CsRbY$_{2}$O$_{4}$ (P$\bar{6}$m2, no. 187) | GGA-PBEsol | static k value 15.9
LaThN$_{2}$I (P2$_{1}$/m, no. 11) | GGA-PBEsol | static k value 16.6
CaGaTaO$_{5}$ (C2/c, no. 15) | r2SCAN meta-GGA | static k value 30.4
InGa2P3 (Cmc21), +2.4% biaxial strain in the (100) plane | r2SCAN meta-GGA (remark: doubtful) | static k value 12.2